First-principles data

Ti on Hf's site in HfO2 in Pca21 (charge +2, spin 1, about C1 symmetry) was studied in DD-PBE0 on HSE06 geometries (remark: a lower, rearranged state exists; the electron may be partly the host's own), where its total spin population on the Hf atoms equals -0.04 electrons, its total spin population on the O atoms equals 2.10 electrons and its total spin population on the Ti atoms equals -0.06 electrons.